Computed values

## Ti₄PdPt₃Sn₄ [P4̄3m, No. 215], applied [110]–[001] shear of +4.5%
SCAN results
computed Eg: 0.8 eV

## MgScS₂I [I4̄m2, No. 119], +1.5% biaxial strain parallel to (001)
LDA (VWN) results
computed Eg: 1.9 eV